Simulation summary

| Formula | Space group | Functional | Remark | ω_max(Γ) [1/cm] |
|---|---|---|---|---|
| SrCa3Ge4 | Cm | PET-OMAD-S (machine-learned potential) | without LO-TO splitting | 212 |
| Ni₂Al₂Ge | No. 164 | PBEsol | without LO-TO splitting | 373 |